Simulation summary

Compound, Space group, System, Theory, Remark, Result
ScVP2O8, C2/m, -, hybrid DFT (HSE06), doubtful, calculated widest gap near the Fermi level 3.392 eV
HfZrW2Ag2 intermetallic, Imma, -, hybrid DFT (HSE06), doubtful: it includes the strain energy of another functional's geometry, formation energy 0.00 eV/atom
La2Rh4CuSn3 intermetallic, P-4m2, "neutral native Sn interstitial, 30-atom simulation cell", BEEF-vdW, -, density of states within about 0.4 eV of the Fermi level 0.587 states/eV per atom
barium manganese fluoride (BaMnF4), Cmc2_1, "(010)-oriented surface, 15.1 Å thick film", LDA+U, not the ground state, electron affinity 2.00 eV
calcium bismuth oxide (CaBi2O4), C2/m, "(001)-oriented surface, 18.3 Å thick film", HSE03, -, electron affinity 3.24 eV
Fe4As4SbP3, Cm, -, DFT-PBEsol, -, volume 14.3 Å³/atom
LaAuGa2 intermetallic, Cmcm, -, rev-vdW-DF2, -, density of states within about 0.4 eV of the Fermi level 0.376 states/eV per atom
Nb5CrMn4 intermetallic, P4/mmm, "(110)-oriented surface, 8.6 Å thick film", r²SCAN+rVV10, -, surface energy 2.63 J/m2
SrRh2O6, P-31m, -, MS-B86bl, -, density of states within about 0.4 eV of the Fermi level 0.673 states/eV per atom; spin polarisation near the Fermi level -0.33 %; largest spin moment on one atom 0.251 μB
cadmium mercury telluride (CdHgTe2), P3_121, -, hybrid DFT (HSE06), -, calculated widest gap near the Fermi level 1.450 eV; calculated gap between filled and empty levels 1.450 eV
palladium telluride (Pd4Te), P-42_1c, "(001)-oriented surface, 5.7 Å thick film", r²SCAN+SOC, -, work function 4.70 eV
La3AlTl3Sn2 intermetallic, Cm, -, SevenNet-0 (machine-learned potential), -, shear modulus (Hill average) 10.19 GPa; Young's modulus (Hill average) 28.55 GPa; highest zone-centre vibration of the computed cell 232.9 cm⁻¹; Poisson's ratio (Hill average) 0.401; longitudinal speed of sound in a polycrystal 2.782 km/s; transverse speed of sound in a polycrystal 1.131 km/s
La2Rh2Pd intermetallic, Immm, "(100)-oriented surface, 4.6 Å thick film", r²SCAN+SOC, doubtful: it includes the strain energy of another functional's geometry, surface energy 1.13 J/m2
Sn2S3Te, -, "substitutional Sb on the S site (site 2 of 3) in a sheet, substitution level 1/18", hybrid DFT (HSE06), doubtful: it includes the strain energy of another functional's geometry, substitution energy 1.72 eV
PdNiCuIn2 intermetallic, P3m1, "neutral native Pd interstitial, 30-atom host supercell, chemical potentials taken from the elemental phases", DFT-PBEsol, -, formation energy -1.74 eV
calcium palladium nickel phosphide (CaPdNiP2), -, "film with its surfaces parallel to the (100) planes, thickness ~8 Å, Sr replacing the outermost Ca atoms", hybrid DFT (HSE06), -, calculated band gap 0.00 eV
Y3N2, R-3m, "(11-20) surface, 5.2 Å film", hybrid DFT (HSE06), -, calculated band gap 0.00 eV
Sc3BPb, R-3m, "Mg substituting for Pb, 1 in 7", PET-OMat-S (machine-learned potential), -, substitution energy 2.22 eV
calcium lanthanum selenide (CaLaSe2), I4_1/amd, "(001)-oriented surface, 11.9 Å thick film", DFT-PBEsol, doubtful, work function 2.42 eV
HfTa2Mn3 intermetallic, -, "film with its surfaces parallel to the (110) planes, thickness ~9 Å, Co replacing the outermost Mn atoms", DFT (r2SCAN), -, calculated band gap 0.00 eV
zirconium telluride (Zr5Te4), I4/m, "substitutional Mn on the Zr site (12-fold site), substitution level 1/15", MACE-MPA-0 (machine-learned potential), -, substitution energy 1.41 eV
calcium cadmium iodide (Ca2CdI6), P-31m, "neutral Ca vacancy, 27-atom simulation cell", DFT (LDA), -, calculated widest gap near the Fermi level 1.647 eV; calculated gap between filled and empty levels 0.234 eV
ScAsTe, Pnma, "(010) surface, 7.8 Å film", DFT (LDA), -, electron affinity 4.49 eV
Ag5Al intermetallic, P-62m, -, DFT-PBEsol, -, density of states within about 0.2 eV of the Fermi level 0.277 states/eV per atom
calcium rhodium fluoride (Ca2RhF8), C2/m, "(001)-oriented surface, 12.7 Å thick film", vdW-DF2, -, work function 6.43 eV
VPd5Au2 intermetallic, I4/mmm, "neutral H interstitial, 32-atom simulation cell", DFT-PBEsol, doubtful: it relaxed to a cell whose proportions differ from the given one's by over 8%, density of states within about 0.4 eV of the Fermi level 0.802 states/eV per atom; net spin moment of the cell 0.059 μB; largest spin moment on one atom 0.709 μB
yttrium bismuth telluride (Y5Bi4Te), I4/m, "neutral Te-on-Y antisite (next to 4 Bi and 2 Te), 30-atom host supercell, chemical potentials taken from the elemental phases", hybrid DFT (HSE06), doubtful: it includes the strain energy of another functional's geometry, formation energy 4.10 eV
Ruddlesden-Popper Sr2TiO4, -, "substitutional Gd on the Ti site, substitution level 1/5", hybrid DFT (HSE06), doubtful: it includes the strain energy of another functional's geometry, substitution energy 4.47 eV
palladium platinum antimonide (PdPt2Sb2), R-3m, -, DFT (r2SCAN), -, calculated band gap 0.00 eV
AgCu4Al2, I4/mmm, -, HISS, -, calculated band gap 0.00 eV
Sc4Pd3In intermetallic, R-3m, "neutral Pd-on-In antisite, 32-atom simulation cell", DFT (r2SCAN), -, density of states within about 0.4 eV of the Fermi level 0.633 states/eV per atom
LiFeSi2O6, C2/c, "(001) surface, 9.9 Å film", hybrid DFT (HSE06), not the ground state, ionization energy 7.24 eV